Simulation summary

compound; system; theory; remark; result
OH-terminated amorphous HfO2 (6.7 OH nm⁻²); "N atom (bonded to 2 C and Sn; accepting an H bond from O) of intact adsorbed Sn(NMe2)4, surface coverage 0.84 nm⁻²"; r²SCAN+rVV10; "one small patch, and a learned potential made the glass; at best metastable, as a reacted form is lower; a bond of the surface opens"; "length of the shortest nitrogen–carbon bond 1.46 Å; distance from N to its farthest bonded C neighbor 1.47 Å; N–Sn bond length 2.11 Å; H···A contact length of the accepted hydrogen bond (D = O) 1.53 Å; vertical distance above the highest heavy atom of the adsorbate-free surface 0.9 Å"
OH-terminated amorphous SiO2 (4.1 OH nm⁻²); "N atom (in C2H6NSi; bonded to 2 C and Si; accepting an H bond from O) of the adsorbed product of the step O-SiH(NMe2)2* → O-SiH(NMeCH2)* + HNMe2 (earlier: SiH(NMe2)3 binds at O-H and loses NMe2 as HNMe2), surface coverage 0.69 nm⁻²"; r²SCAN+rVV10; "one small patch, and a learned potential made the glass; the surface is metastable, as it has a lower form; the product may have lower forms"; "length of the shortest nitrogen–carbon bond 1.47 Å; distance from N to its farthest bonded C neighbor 1.54 Å; N–Si bond length 1.74 Å; H···A contact length of the accepted hydrogen bond (D = O) 1.56 Å; vertical distance above the highest heavy atom of the adsorbate-free surface 0.0 Å"
clean (0001) surface of ruthenium; N atom (bonded to 2 C and Si, and to Ru of the surface) of intact adsorbed trimethyl(pyrrolidino)silane, surface coverage 0.99 nm⁻²; r²SCAN+rVV10; -; "length of the shortest nitrogen–carbon bond 1.50 Å; distance from N to its farthest bonded C neighbor 1.51 Å; N–Si bond length 1.81 Å; distance from adsorbate N to the bonded surface Ru atom 2.41 Å; vertical distance above the highest heavy atom of the adsorbate-free surface 2.5 Å"
clean α-Al2O3(0001); "N atom (in C8H24N4Ta; bonded to 2 C and Ta, and to Al of the surface; one of 2 alike) of reacted Ta(NMe2)5 (split into C8H24N4Ta (on Al and O) and C2H6N (on Al)), surface coverage 0.73 nm⁻²"; r²SCAN+rVV10; other products may be lower; "length of the shortest nitrogen–carbon bond 1.47 Å; distance from N to its farthest bonded C neighbor 1.48 Å; N–Ta bond length 2.19 Å; distance from adsorbate N to the bonded surface Al atom 1.93 Å; vertical distance above the highest heavy atom of the adsorbate-free surface 2.3 Å"